With r²SCAN, we obtain for La2Pd4CuZn3 (P-4m2) a small-sphere absorption in water over the 400–700 nm range of 21 μm²/μm³ and a small-sphere absorption in water over the 700–1350 nm range of 5.3 μm²/μm³. Calculations on tetragonal LaY₂Cu₃ (P4/mmm) with r²SCAN yield a lightness (L*) of 71, a redness (a*) of 8, a CIELAB b* of -2 and a colour coordinate C* (CIELAB) of 9. Calculations on trigonal KSrCeCl₆ (P3̄1c) with r2SCAN+U yield a saturation magnetization of 0.038 T. Calculations on monoclinic La₆Sb₃As₂Te (C2/m) with r2SCAN+rVV10 yield a Fermi-level DOS projected onto La 5d orbitals (per eV per La atom) of 0.33, a Fermi-level DOS projected onto La 4f orbitals (per eV per La atom) of 0.041, a Fermi-level DOS projected onto Sb 5s orbitals (per eV per Sb atom) of 0.001, a Fermi-level DOS projected onto Sb 5p orbitals (per eV per Sb atom) of 0.062, a Fermi-level DOS projected onto As 4s orbitals (per eV per As atom) of 0.001 and a Fermi-level DOS projected onto As 4p orbitals (per eV per As atom) of 0.048.